Computed values

α-cristobalite SiO2(101) with 4.9 single Si-OH groups per nm², reaction O-H* + Ni(dmamp)2 → O-Ni(dmamp)* + Hdmamp (first ligand exchange; dmamp = 1-dimethylamino-2-methyl-2-propoxo), 1.63 nm² cell
functional: RPBE//r2SCAN+rVV10
remark: not checked against measurements
E_ads before reaction (negative = bound): -0.17 eV
reaction energy from separated reactants to separated products: 0.35 eV
product-complex energy relative to the separated reactants (products adsorbed, not yet desorbed): 0.81 eV
product desorption energy: -0.46 eV